Compound & System & Functional & Remark & Result \\
\hline
the second transition state in the aqueous cleavage of the Ge-O bond of Ge(OH)3-OGe(OH)3 (a cluster model of GeO2) by F⁻ & no further explicit waters, etchant at 1 mol/L, associative path; at this point: Ge-O breaks & ωB97M-V/SMD//B3LYP-D4 & the vibrations don't confirm a saddle & Wiberg bond index of the Ge–O bond to the leaving group 0.05; IAO charge on the central Ge atom 1.83 e; q$_{IAO}$(leaving O) -1.05 e \\
first transition state in the aqueous cleavage of the Ge-O bond of Ge(OH)3-OSiH3 (a cluster model of SiGe's oxide) by HF2⁻ & 4 further explicit waters, etchant at 1 mol/L, associative path; at this point: Ge-F forms & ωB97M-V/SMD//B3LYP-D4 & - & Wiberg bond index of the Ge–O bond to the leaving group 0.69; IAO charge on the central Ge atom 1.75 e; q$_{IAO}$(leaving O) -0.99 e; Ge-F Wiberg bond order (forming bond) 0.15 \\
second intermediate in the aqueous cleavage of the Ge-O bond of Ge(OH)3-OH by water & 3 further explicit waters, in pure water, associative path; at this point: adduct & ωB97M-V/SMD//B3LYP-D4 & - & Wiberg bond index of the Ge–O bond to the leaving group 0.66; IAO charge on the central Ge atom 1.72 e; q$_{IAO}$(leaving O) -0.86 e \\
TS3 structure for aqueous F⁻ cleavage of the Ge-O bond of the GeO$_2$ cluster model Ge(OGeH$_3$)$_2$(OH)-OGeH$_3$ & 3 further explicit waters, etchant at 1 mol/L, associative path; at this point: Ge-O breaks & ωB97M-V/SMD//B3LYP-D4 & - & Wiberg bond index of the Ge–O bond to the leaving group 0.18; IAO charge on the central Ge atom 1.70 e; q$_{IAO}$(leaving O) -0.81 e \\
first intermediate in the aqueous cleavage of the Ge-O bond of Ge(OH)F2-OSiH3 (a cluster model of SiGe's oxide) by OH⁻ & 3 further explicit waters, etchant at 1 mol/L, associative path; at this point: adduct & ωB97M-V/SMD//B3LYP-D4 & - & Wiberg bond index of the Ge–O bond to the leaving group 0.69; IAO charge on the central Ge atom 1.76 e; q$_{IAO}$(leaving O) -0.99 e \\
second transition state in the aqueous cleavage of the Ge-O bond of Ge(GeH3)(OH)2-OGeH3 (a cluster model of germanium's native oxide) by F⁻ & 3 further explicit waters, etchant at 1 mol/L, associative path; at this point: Ge-O breaks & ωB97M-V/SMD//B3LYP-D4 & - & Wiberg bond index of the Ge–O bond to the leaving group 0.10; IAO charge on the central Ge atom 1.38 e; q$_{IAO}$(leaving O) -0.97 e \\